{"compound": "SrGa2P2", "space_group": "P63/mmc, no. 194", "method": "optPBE-vdW", "hole effective mass (harmonic mean over directions) [m_0]": 0.093}
{"compound": "MgSnZn2O4", "space_group": "Pmm2, no. 25", "method": "r²SCAN-L", "remark": "doubtful", "hole effective mass (harmonic mean over directions) [m_0]": 0.917}
{"compound": "NbTe2Br2", "space_group": "P-1, no. 2", "method": "rev-vdW-DF2", "hole effective mass (harmonic mean over directions) [m_0]": 1.313, "Voigt–Reuss–Hill shear modulus [GPa]": 14.03, "Hill Young's modulus EH [GPa]": 35.58, "Poisson's ratio from the Hill-averaged bulk and shear moduli": 0.268}
{"compound": "MgCd2Hg3Te6", "space_group": "P3m1, no. 156", "method": "r2SCAN", "remark": "doubtful: the gap is so narrow that the bands may be inverted", "hole effective mass (harmonic mean over directions) [m_0]": 0.086}